Calculated properties

Calculations on the point defect P_O (6-fold site) in Mg₂H₂O₃ [P3̄m1] (1 out of 12) with r2SCAN+D4 yield a calculated widest band gap in the vicinity of the Fermi level of 1.687 eV and a calculated E_LUMO − E_HOMO of 0.000 eV.
With HSE06@PBE, we obtain for Ag₂ClBr(112̄0) surface [R3̄m] (7.9 Å thick) an EA of 4.3 eV.